r2SCAN+rVV10 run on VP2S6 (P1), at 300 K finished: lattice thermal conductivity = 7.1 W/m-K, isotopically pure κph = 7.2 W/m-K, phonon thermal conductivity for a grain size of 100 nm = 4.2 W/m-K, lattice thermal diffusivity αL = 4.3 mm²/s, isochoric heat capacity Cv = 1.65 MJ/(m³ K), heat-capacity-weighted anharmonic linewidth (% of frequency) = 1.1